Calculated properties

Calculations on a neutral N vacancy (VN) in Sc<sub>5</sub>O<sub>3</sub>N<sub>3</sub> [Cmcm, No. 63] (under nitrogen-rich conditions) with r2SCAN meta-GGA yield an E<sub>f</sub> of 3.48 eV.